DFT results

Within hybrid DFT (HSE06), YHOSe(010) surface in P2_1/m (film thickness 13.8 Å) is found to have a conduction band minimum below the vacuum level of 2.0 eV.
Within DFT (PBEsol), a neutral missing O atom (v_O) (site 2 of 2) in Pb2HfRuO6 in I4/m (30-atom cell, μ_i = μ_i(pure element)) is found to have a formation enthalpy of 4.1 eV.
In2Bi2Se5 in P-3m1 was studied in r2SCAN+D3(BJ)-ATM, where its calculated energy gap between occupied and unoccupied states equals 0.000 eV.
YSc2In2N5(110) surface in I4/mmm (film thickness 4.6 Å) was studied in hybrid DFT (HSE06), where its ionisation energy equals 4.2 eV.
LaMn2SiN(100) surface in Cmcm (film thickness 7.6 Å) was studied in PET-OMat-S (machine-learned potential) (remark: not the ground state), where its γ_surf equals 1.5 J/m^2.
Te replacing Se (Te_Se) (site 2 of 7) in Hf2Zr2SSe7 in P3m1 (substituted fraction x = 1/28) was studied in optB88-vdW, where its calculated maximum bandgap in the neighbourhood of the Fermi energy equals 0.368 eV and its calculated energy gap between occupied and unoccupied states equals 0.368 eV.
Within DFT (PBEsol), a neutral missing O atom (v_O) (next to 1 Ni and 2 Pt) in CaNiPt3O8 in R-3m (26-atom supercell) is found to have a cell spin magnetic moment of 4 μB and a maximum local spin moment of 1.580 μB.
A (110)-cut slab of Ta5Nb4Pt (thickness ≈ 9 Å, indexed as {110} in the underlying cubic cell, Zr substituted for the outermost Nb) was studied in DFT (r2SCAN), where its work function equals 4.2 eV.
Within SevenNet-l3i5 (machine-learned potential), LiCrSe2 in R-3m is found to have an arithmetic mean of the Voigt and Reuss shear moduli of 22.60 GPa, a VRH Young's modulus of 58.22 GPa, a stiffness matrix element C11 of 93.23 GPa, a stiffness matrix element C12 of 35.65 GPa, a stiffness matrix element C13 of 27.13 GPa and a stiffness matrix element C33 of 58.93 GPa.
Within PET-OMat-S (machine-learned potential), a neutral Mo-on-Nb antisite (Mo_Nb) in ordered NbW0.5Mo0.5 in P4/mmm (32-atom cell, μ_i = μ_i(pure element)) is found to have a formation enthalpy of -0.1 eV.
Within DFT (PBEsol), Y4Au4SiGe3 in Cm is found to have a calculated band gap E_g of 0.0 eV.
Within DFT (r2SCAN), the (11-20) surface of MgLaNi2P2 in P-3m1 (7.9 Å film) is found to have a γ_surf of 1.2 J/m^2.
The (100) surface of ScNiAlN in P4/nmm (5.0 Å film) was studied in hybrid DFT (HSE06), where its calculated band gap E_g equals 0.0 eV.
Within hybrid DFT (HSE06), SrBiBS4 in C2/m is found to have a calculated smallest direct gap of 2.656 eV and a directionally averaged hole effective mass (harmonic mean) of 0.604 m₀.
La3Cu2Sn2(100) surface in Immm (film thickness 8.8 Å) was studied in r2SCAN+D3(BJ)-ATM, where its magnetic moment equals 0.2 Bohr magnetons per atom.
Sc4IrCoNi2(11-20) surface in R-3m (film thickness 6.6 Å) was studied in DFT (PBEsol), where its work function equals 3.9 eV.
Ir4Ni5(110) surface in I4/mmm (film thickness 16.5 Å) was studied in hybrid DFT (HSE06), where its work function equals 5.2 eV.
Within SOGGA, Si replacing Ga (Si_Ga) (14-fold site) in ScCoGa3 in Pm-3m (substituted fraction x = 1/18) is found to have a DOS within ~0.4 eV of E_F of 0.454 states/eV per atom.
Neutral C at an interstitial site (C_i) in LaPdGa5 in P4/mmm (28-atom supercell) was studied in OFR2, where its DOS within ~0.4 eV of E_F equals 0.357 states/eV per atom.
A sheet of AgBSe2 was studied in DFT (r2SCAN), where its conduction band minimum below the vacuum level equals 4.1 eV.
Within HISS, a (001)-cut slab of MgTaGe (film thickness ~14 Å, plane indexed on the ordered lattice, Cd replacing the outermost Mg atoms) is found to have a calculated band gap E_g of 0.0 eV.
Within r2SCAN+D3(BJ)-ATM, the (10-10) surface of Cs5CuAs2 in R-3m (5.3 Å film) is found to have a calculated band gap E_g of 0.0 eV.
ordered LaP0.5As0.5(110) surface in P4/mmm (film thickness 9.1 Å) was studied in DFT (PBEsol), where its DOS within ~0.2 eV of E_F equals 0.051 states/eV per atom.
Within DFT (PBEsol), SrAuBi(11-20) surface in P6_3mc (film thickness 4.8 Å) is found to have an ionisation energy of 3.8 eV.
Zn substituting for Al in AlN in F-43m (1 in 27) was studied in MACE-MPA-0 (machine-learned potential), where its energy of substitution equals 3.1 eV.
Hf2TiPd2Ni2Sb4 in P1 was studied in HISS, where its DOS within ~0.4 eV of E_F equals 0.219 states/eV per atom.
ordered Si0.5Sn0.5(11-20) surface in P6_3mc (hydrogen-terminated film, 8.4 Å thick) was studied in hybrid DFT (HSE06), where its calculated band gap E_g equals 2.1 eV.
A neutral Nb-on-W antisite (Nb_W) in TiNbW2Al12 in Pmmm (32-atom cell, μ_i = μ_i(pure element)) was studied in hybrid DFT (HSE06) (remark: doubtful: it includes the strain energy of another functional's geometry), where its formation enthalpy equals -1.6 eV.
Within DFT (r2SCAN), the (110) surface of CaPtPdIn in F-43m (9.4 Å film) is found to have a ⟨d_NN⟩ of 2.772 angstrom, a film thickness (nucleus to nucleus) of 8.565 angstrom and a shortest nearest-neighbor distance of 2.705 angstrom.
VWFe2(110) surface in P4/mmm (film thickness 3.9 Å) was studied in DFT (r2SCAN) (remark: doubtful), where its DOS within ~0.2 eV of E_F equals 1.070 states/eV per atom, its spin polarization near the Fermi level equals -39.40 % and its maximum local spin moment equals 2.145 μB.
Ag replacing Mg (Ag_Mg) in MgCdZnO3 in C2/m (substituted fraction x = 1/6) was studied in hybrid DFT (HSE06) (remark: doubtful: it includes the strain energy of another functional's geometry), where its energy of substitution equals 6.2 eV.
Within hybrid DFT (HSE06), H substituting for C (4-fold site) in Al8C3N4 in R-3m (1 in 9) is found to have an energy of substitution of 1.0 eV.